First-principles data

compound; system; theory; remark; onset energy of the oxygen K-edge NEXAFS spectrum at the 0.25 Mb level [eV]; normalized first moment of the O K-edge XAS spectrum over 528–548 eV [eV]; photon energy of the 1st of 4 absorption maxima at the oxygen K edge [eV]; O K-edge photoabsorption peak location (no. 2 of 4) [eV]; O K-edge absorption peak energy (3rd of 4 peaks) [eV]; O K-edge XAS peak position (4th of 4 peaks) [eV]
InGaZnO4 (amorphous); "O atom (of a hydroxyl; neighbours Zn at 1.99 Å (which has 4 O), Zn at 2.04 Å (6 O), In at 2.15 Å (6 O); H at 1.007 Å; 1.01 Å from the defect) at interstitial H (charge +1; as a hydroxyl; nearest metals Zn at 2.3 Å, Zn at 2.3 Å, Zn at 2.6 Å, Zn at 2.6 Å and In at 2.8 Å), 1 eV broadening, energies calibrated against the measured ZnO peak"; r²SCAN with half a core hole; "such values missed their lab check; a learned potential made the glass"; 533.36; 540.71; 535.1; 537.6; 541.9; 546.8